Within r2SCAN, AgAuZr$_2$ (I4/mmm, No. 139) is found to have a volume of 19.5 Å³/atom.
Within PBEsol, CuNi$_8$Co$_4$ (C2/m, No. 12) is found to have a volume of 10.5 Å³/atom.
Ru$_2$ZrGe$_2$ (I4/mmm, No. 139) was studied in r2SCAN, where its volume equals 16.6 Å³/atom.
Within SG4, Co3Ge4 (C2/m) is found to have a volume of 13.6 Å³/atom.
SnNi$_4$GeS$_8$ (F$\bar{4}$3m, No. 216) was studied in r2SCAN+rVV10, where its volume equals 17.2 Å³/atom.
Within SCAN+rVV10, BiHg$_6$Ag$_2$SbO$_{12}$ (R$\bar{3}$, No. 148) is found to have a volume of 15.5 Å³/atom.
Within HSE06, Ga$_2$MnTiY$_2$B (Cm, No. 8) is found to have a volume of 19.6 Å³/atom.
Within r2SCAN, Ga$_5$Co$_4$Mn (P4/mmm, No. 123) (remark: doubtful) is found to have a volume of 12.0 Å³/atom.
Within PBEsol, Cu$_2$NaN (P4/mmm, No. 123) is found to have a volume of 16.7 Å³/atom.
AgBC4P2N2 (Cmm2) was studied in HSE06, where its volume equals 23.0 Å³/atom.
Pt$_2$Rb$_8$AsP$_3$ (Cm, No. 8) was studied in MACE-MPA-0 (machine-learned potential), where its volume equals 39.6 Å³/atom.
Within LDA, Ga$_2$TeSe (Pnma, No. 62) is found to have a volume of 27.0 Å³/atom.